Computed values

| Formula | Space group | Case | Functional | Remark | Result |
|---|---|---|---|---|---|
| Ag2CuSe4Sn | I-42m | - | SevenNet-l3i5 (machine-learned potential) | - | volume per atom 26.4 Å3/atom |
| As2Se3 | C2/m | point defect W_{As} (3-fold site), 1 in 12 | r2SCAN+rVV10 | - | substitutional energy 1.24 eV |
| cubic perovskite BaNbO3 | - | point defect Al_{Nb}, 1 in 7 | r2SCAN+SOC | - | electronic DOS in a window of about ±0.4 eV centered on the Fermi energy 0.218 states/eV per atom |
| LiMnSb | P4/nmm | neutral Sb-on-Mn antisite, 24-atom cell | PBEsol+DMFT | - | largest long-lived d-shell local moment in the paramagnetic state 4.726 μB; largest equal-time local magnetic moment of any d shell 4.756 μB |
| HgS3Zn2 | Pmm2 | - | SevenNet-0+D3(BJ) (machine-learned potential) | - | polycrystalline shear modulus in the Voigt-Reuss-Hill approximation 21.90 GPa; E_VRH 59.34 GPa; VRH Poisson's ratio 0.354 |
| Au6CrPd2(010) | C2/m | 4.0 Å film | DFT-PBEsol | not the ground state | magnetic moment 0.47 μB per atom |
| O4Pb3 | Pbam | vanadium substitutional on lead (site 1 of 2), 1 in 12 | DFT-PBEsol | doubtful | total spin magnetic moment of the cell 0.500 μB; maximum local spin moment 0.154 μB |
| Ba2HPPd(010) | P2_1/m | 4.4 Å film | EV93 | - | theoretical E_g 1.12 eV |